Computed values

Q: What does harmonic transition-state theory on r2SCAN+rVV10//rev-vdW-DF2 give for the reaction Ru(cyclo[C(CHCH3)CHCHCHCH])* → Ru* + cyclo[C(CHCH3)CHCHCHCH]* on Ru/Si-terminated CsCl-type RuSi(110) precovered with 12.3 Si per nm² (0.97 nm² cell) (remark: the same calculation in rev-vdW-DF2 missed its lab check on clean surfaces' barriers; the surface itself rearranges)?
A: The log₁₀ of the forward rate constant kf (s⁻¹) at 200 °C is 0.3, the log₁₀ of the forward rate constant kf (s⁻¹) at 300 °C is 2.7, the log₁₀ of the forward rate constant kf (s⁻¹) at 400 °C is 4.4 and the log10 of the reverse rate coefficient in s⁻¹ per surface site at 300 °C, for unit coverages of the reacting species is 0.4.